{"compound": "YbIr2Si2", "space_group": "I4/mmm", "method": "r²SCAN", "imaginary part of the interband dielectric function at 3 eV": 9.5, "imaginary part of the interband dielectric function at 5 eV": 8.3}
{"compound": "intermetallic Rh₃Cu₇", "space_group": "No. 12", "method": "r²SCAN", "imaginary part of the interband dielectric function at 0.5 eV": 105, "imaginary part of the interband dielectric function at 0.75 eV": 77, "imaginary part of the interband dielectric function at 1 eV": 55, "imaginary part of the interband dielectric function at 1.25 eV": 40, "imaginary part of the interband dielectric function at 1.5 eV": 31, "imaginary part of the interband dielectric function at 2 eV": 20}
{"compound": "PtCuAl", "space_group": "C2/m", "method": "r²SCAN", "imaginary part of the interband dielectric function at 3 eV": 11, "imaginary part of the interband dielectric function at 5 eV": 6.6}
{"compound": "magnesium iridium gallium silicide Mg₄Ir₂GaSi", "space_group": "No. 187", "method": "r²SCAN", "imaginary part of the interband dielectric function at 3 eV": 8.5, "imaginary part of the interband dielectric function at 5 eV": 8.3}
{"compound": "Mo2GaB", "space_group": "P63/mmc", "method": "r²SCAN", "imaginary part of the interband dielectric function at 3 eV": 17, "imaginary part of the interband dielectric function at 5 eV": 12}
{"compound": "intermetallic Y₄RhPd₃", "space_group": "No. 25", "method": "r²SCAN", "imaginary part of the interband dielectric function at 3 eV": 11, "imaginary part of the interband dielectric function at 5 eV": 6.5}
{"compound": "intermetallic Ti₂CrPd", "space_group": "No. 123", "method": "r²SCAN", "imaginary part of the interband dielectric function at 3 eV": 21, "imaginary part of the interband dielectric function at 5 eV": 11}
{"compound": "HfTa3C4", "space_group": "Pm-3m", "method": "r²SCAN", "imaginary part of the interband dielectric function at 0.5 eV": 29, "imaginary part of the interband dielectric function at 0.75 eV": 12, "imaginary part of the interband dielectric function at 1 eV": 8.6, "imaginary part of the interband dielectric function at 1.25 eV": 10, "imaginary part of the interband dielectric function at 1.5 eV": 9.0, "imaginary part of the interband dielectric function at 2 eV": 5.8}
{"compound": "intermetallic Sc₃HfIr₂", "space_group": "No. 26", "method": "r²SCAN", "imaginary part of the interband dielectric function at 3 eV": 14, "imaginary part of the interband dielectric function at 5 eV": 12}
{"compound": "tantalum selenide TaSe₅", "space_group": "No. 63", "method": "r²SCAN+rVV10", "imaginary part of the interband dielectric function at 0.5 eV": 44, "imaginary part of the interband dielectric function at 0.75 eV": 32, "imaginary part of the interband dielectric function at 1 eV": 15, "imaginary part of the interband dielectric function at 1.25 eV": 11, "imaginary part of the interband dielectric function at 1.5 eV": 9.2, "imaginary part of the interband dielectric function at 2 eV": 6.2}
{"compound": "calcium mercury germanide CaHgGe", "space_group": "No. 186", "method": "r²SCAN", "imaginary part of the interband dielectric function at 3 eV": 15, "imaginary part of the interband dielectric function at 5 eV": 5.6}
{"compound": "barium germanide BaGe₅", "space_group": "No. 74", "method": "r²SCAN", "imaginary part of the interband dielectric function at 3 eV": 22, "imaginary part of the interband dielectric function at 5 eV": 7.5}